Calculated properties

We ran rev-vdW-DF2 on Ta(CH<sub>3</sub>)Cl<sub>2</sub>(ads) → Ta(CH<sub>3</sub>)Cl(ads) + Cl(ads) on ε-TaN(10-11) (N termination) and found that its Ta-Cl separation at the saddle point for the dissociating bond is 3.21 Å, its rigid-slab imaginary frequency at the first-order saddle point, given as a positive number is 74 cm⁻¹, its net Bader charge of the adsorbate at the transition state is -0.11 e and its ZPE correction to the forward barrier is 0.02 eV.